{"formula": "amorphous InGaZnO4", "case": "O atom (neighbours Ga at 1.87 Å (which has 4 O), Ga at 1.92 Å (5 O), In at 2.09 Å (5 O); 2.91 Å from the defect) at an O vacancy (charge 0; the missing O was bonded to 2 In and 1 Ga; nearest metals In at 1.4 Å, Ga at 1.7 Å, In at 2.2 Å, Ga at 3.7 Å and Ga at 3.7 Å)", "xc": "LAK ΔSCF on r2SCAN geometries", "remark": "not checked against measurements; a learned potential made the glass", "O 1s binding energy relative to the average for oxygen in the defect-free film [eV]": 0.09}
{"formula": "MgO", "sg": "Fm-3m", "case": "interstitial H, charge 0, spin 1/2, about Td symmetry, nucleus: Mg with 1 H at 1.87 Å and 6 O at 2.08 to 2.19 Å, 1.87 Å from the atom with the most spin, mean of 4 alike", "xc": "DFT-HSE06", "remark": "this charge is never the stable one", "e²qQ/h for ²⁵Mg [MHz]": -1.28, "η_Q": 0.00, "atomic spin population (Voronoi partitioning) [electrons]": -0.001, "local s-channel spin population (PAW-sphere projection) [electrons]": -0.001, "d-projected spin magnetization within the atom's PAW sphere [electrons]": 0.002}
{"formula": "Cu at the Ru(0001)/Ti(0001) coincidence interface", "case": "solute coverage 1 atom per 1.01 nm², 16:13 coincidence cell, 13.9° rotation, Ti strained 2.2% and 2.2%", "xc": "DFT-r2SCAN", "remark": "this method missed its lab check; an idealized interface, with no sites tried inside the Ti; the conductor would break within itself first", "Rice-Wang strengthening energy per solute atom (positive = strengthening, negative = embrittling), solute remaining on the Ru surface [eV]": -0.29, "change in the Griffith work of interfacial separation due to the solute (solute on the Ru fracture surface) [J/m²]": -0.05}
{"formula": "reaction of adsorbed IrF6 with adsorbed AlH2 to form adsorbed IrF5 and AlH2F on Ir(111)", "xc": "r2SCAN+rVV10//rev-vdW-DF2", "remark": "the same calculation in rev-vdW-DF2 missed its lab check; a bond is so stretched that an adsorbate may be little more than its pieces; a lower path, on which other bonds change too, may exist", "activation barrier with respect to the separately adsorbed reactants [eV]": 0.12}
{"formula": "amorphous SiO2 with a surface OH density of 4.1 nm⁻²", "case": "N atom (in a molecule with no bond to the surface; bonded to 2 N; accepting an H bond from O) of intact adsorbed benzotriazole, 0.69 nm⁻² coverage", "xc": "r2SCAN ΔSCF on r2SCAN+rVV10 geometries", "remark": "its lab check passed, but had no case like this; one small patch, and a learned potential made the glass; the surface is metastable, as it has a lower form", "N 1s core ionization energy (relative to the vacuum level of the surface with no adsorbate, calibrated using one experimental peak) [eV]": 406.36}
{"formula": "h-BN-like bulk GaN (layers kept flat) with 4.17% cation-site Be and 4.17% anion-site O substitution", "case": "zero stress, one Ga46Be2N46O2 special quasirandom structure (SQS)", "xc": "HSE06 on r2SCAN+rVV10 geometries", "remark": "not checked against measurements", "valence band offset relative to the wurtzite phase (anion-aligned) [eV]": 0.51, "ΔCBM vs. wurtzite, anion alignment [eV]": -0.06}
{"formula": "the gas-phase dissociative electron attachment e⁻ + MoF3Cl3 → MoF3Cl2 + Cl⁻", "xc": "B2GP-PLYP-D3(BJ)//ωB97X-D3(BJ)", "remark": "not checked against measurements", "0 K thermochemical threshold energy [eV]": -1.68}
{"formula": "reaction [Fe(H2O)6]³⁺ + CH2N5⁻ ⇌ [Fe(CH3N5)(OH)(H2O)4]²⁺ + H2O in aqueous solution", "case": "ligand, in any protonation state: 5-aminotetrazolate", "xc": "r2SCAN-D4/SMD//B3LYP-D4 with no outer waters", "remark": "the same calculation in ωB97M-V/SMD missed its lab check; the method's mean absolute error on like measurements is 8.8 log units", "log10 of the association constant at 25 °C": 20.4}
{"formula": "the reaction CH3F* → CH3* + F* on Si-terminated NbSi2(10-12)", "xc": "r2SCAN+rVV10//rev-vdW-DF2", "remark": "not checked against measurements", "ΔE of reaction with adsorbates at infinite separation [eV]": -2.49}
{"formula": "CHCHO* fragmentation step giving HCO* + CH* on an Mo(110) slab", "xc": "rev-vdW-DF2", "remark": "not checked against measurements", "ΔE of reaction with adsorbates at infinite separation [eV]": -0.55}
{"formula": "SiBCN (amorphous, 8 at% H, model formula Si28B24N54C8H10)", "case": "reaction B-C + H2 → B-H + H-C of one molecule with one B-C bond, single bond of length 1.64 Å chosen for a low saddle-point energy, nearest neighbours 1 N and 2 C for the attacked B, 2 B and 2 Si for the leaving C, angles to the bond at the latter 91°, 117° and 121°", "xc": "r2SCAN+rVV10", "remark": "the glass is a bond-switching model; other bonds change too; this glass's gap and easiest reactions may be those of defects", "zero-point vibrational energy (ZPVE) correction to the saddle-point energy relative to the free molecule and the gas-free glass [eV]": 0.18}
{"formula": "CHCCHCHCHC on the Ru/Si-terminated CsCl-type RuSi(110) surface", "xc": "RPBE//rev-vdW-DF2", "remark": "the same calculation in rev-vdW-DF2 missed its lab check", "formation energy referenced to gas-phase CH4 and H2 [eV]": 9.51}
{"formula": "CCCH2CHO* on W(110)", "xc": "rev-vdW-DF2", "shortest C–W bond length between adsorbate and surface [Å]": 2.00, "shortest O–W bond length between adsorbate and surface [Å]": 2.11, "longest intra-adsorbate C-C bond length [Å]": 1.52, "largest C-H bond length inside the adsorbate [Å]": 1.11, "d_C–O of the adsorbed species [Å]": 1.47}
{"formula": "C2H2_ad → 2 CH_ad on Co(0001)", "xc": "optB88-vdW//rev-vdW-DF2", "remark": "not checked against measurements", "ΔE of reaction with adsorbates at infinite separation [eV]": 0.42}
{"formula": "tetragonal Hf2Pd2In", "sg": "P4/mbm", "xc": "DFT-r2SCAN", "remark": "not checked against measurements; the lattice has imaginary phonons at 295 K in one or more functionals", "areal ballistic conductance for transport normal to the (001) plane [×10¹⁵ S/m²]": 0.704, "areal ballistic conductance for transport normal to the (100) plane [×10¹⁵ S/m²]": 0.289, "areal ballistic conductance for transport normal to the (110) plane [×10¹⁵ S/m²]": 0.265, "areal ballistic conductance for transport normal to the (101) plane [×10¹⁵ S/m²]": 0.654, "areal ballistic conductance for transport normal to the (111) plane [×10¹⁵ S/m²]": 0.617, "⟨G/A⟩ in the ballistic limit, averaged over all plane normals [×10¹⁵ S/m²]": 0.457}
{"formula": "wurtzite AlN", "case": "N on the Al site (NAl), charge -1, spin 1/2, about Cs symmetry, nucleus: Al with 4 N at 1.89 to 1.90 Å, 5.89 Å from the atom with the most spin, mean of 2 alike", "xc": "DD-PBE0 on HSE06 geometries", "e²qQ/h of ²⁷Al [MHz]": 1.78, "atomic spin population (Voronoi partitioning) [electrons]": 0.001}
{"formula": "diamond cubic Si", "case": "Ge–C defect pair (Ge_Si–C_i), charge +1, spin 1/2, about Cs symmetry, nucleus: Si with 1 C at 1.85 Å, 2 Si at 2.34 Å and 1 Ge at 2.50 Å, 1.85 Å from the atom with the most spin", "xc": "DFT-HSE06", "remark": "sensitive to the k-mesh; rough, as it's sensitive to the k-mesh; the isotropic part lacks core polarization", "weakest principal silicon-29 hyperfine coupling [MHz]": 32.6, "²⁹Si A-tensor principal component of second-largest magnitude [MHz]": 33.4, "²⁹Si A-tensor eigenvalue of greatest magnitude [MHz]": 34.0}
{"formula": "O-precovered Rh(111) (9.9 × 10¹⁴ O cm⁻²): H2* → 2 H*", "case": "1.01 nm² of surface per periodic cell", "xc": "optB88-vdW//rev-vdW-DF2", "remark": "not checked against measurements; the search may have missed a lower arrangement of the layer", "ΔE of reaction with adsorbates at infinite separation [eV]": 0.15}
{"formula": "clean TiN(100) surface", "case": "reaction RuO4 → RuO3* + O* at a full inhibitor layer of bis(dimethylamino)dimethylsilane (bound by SiMe2(NMe2)2 → SiC4H12N* + C2H6N*; 1.1 per nm²), less one molecule per cell,, surface cell area 1.78 nm², p = 10 Pa", "xc": "transition-state theory on optB88-vdW//r2SCAN+rVV10", "remark": "not checked against measurements; from a constrained structure, not a true saddle; its electronic state is in doubt; other bonds change too; with estimated vibrations", "log10 of the rate constant of the reverse reaction in s⁻¹ at 250 °C": -1.9, "log10 of the reaction probability per surface collision at 250 °C": 0.0}
{"formula": "gaseous SiCl2F2", "case": "10 Pa in N2 diluent (100 Pa)", "xc": "unimolecular rate theory on PBE0-D3(BJ)", "remark": "the same calculation in ωB97M-V missed its lab check on main-group rates", "log10 of the upper limit to the total single-step unimolecular decomposition rate in s⁻¹ at 100 °C": -48.3, "log10 of the upper limit to the total single-step unimolecular decomposition rate in s⁻¹ at 200 °C": -34.8, "log10 of the upper limit to the total single-step unimolecular decomposition rate in s⁻¹ at 300 °C": -26.1, "log10 of the upper limit to the total single-step unimolecular decomposition rate in s⁻¹ at 400 °C": -20.1}
{"formula": "Ru(0001) (clean surface)", "case": "(cyclopentadienyl)trimethoxohafnium adsorbed on a full inhibitor layer of butanethiol (bound by BuSH → C4H9S* + ½ H2; 5.7 per nm²), less one molecule per cell,, cell footprint 1.57 nm²", "xc": "rev-vdW-DF2//r2SCAN+rVV10", "remark": "not checked against measurements", "molecular adsorption energy, E(surface + molecule) − E(surface) − E(molecule) [eV]": -0.54}
{"formula": "amorphous HfO2 with 6.7 OH per nm²", "case": "HfCl4 adsorbed on a full inhibitor layer of butanethiol (bound by BuSH + OH* → C4H9S* + H2O; 3.3 per nm²), less one molecule per cell,, 1.19 nm² cell, gas at 10 Pa", "xc": "transition-state theory on optB88-vdW//r2SCAN+rVV10", "remark": "not checked against measurements; one patch of a glass that a learned potential made; with estimated vibrations", "log10 of the equilibrium fractional coverage by the intact molecule at 250 °C, ignoring reactions": 0.0}
{"formula": "the gas-phase oxidative addition Rh(C2H4)Cp + H2 → RhH2(C2H4)Cp", "xc": "ωB97X-D3(BJ)", "entropy change of the reaction at 298 K and 1 bar [J/(mol K)]": -122.8, "change in zero-point energy on reaction [kJ/mol]": 20.8}
{"formula": "In-Ga-Zn oxide (amorphous, 4:2:3 metal atomic ratio)", "case": "O atom (bonded to 4 In; 3.99 Å from the defect) at an O vacancy holding one H (charge +1; as H on metal; the missing O was bonded to 3 In and 1 Zn; nearest metals In at 2.1 Å, In at 2.3 Å, Zn at 2.3 Å, In at 2.4 Å and Zn at 3.2 Å)", "xc": "HSE06 on r2SCAN geometries", "remark": "such values missed their lab check; a learned potential made the glass", "¹⁷O QCC (C_Q) [MHz]": -3.49}